compound  space group  theory  largest lasting moment of a d shell in the paramagnet [μB]  largest instantaneous moment of a d shell [μB]  mass enhancement of the quasiparticles
YTiB4  Immm  PBEsol+DMFT  0.097  1.542  1.081